Within ωB97X-D3(BJ), gaseous NbF4(NEtMe)⁺ (doublet, cation of: (ethylmethylamido)tetrafluoroniobium) (remark: the ion is at best metastable) is found to have a maximum Hirshfeld atomic spin population for F of 0.03 and an ethylmethylamido Hirshfeld spin population of 0.95.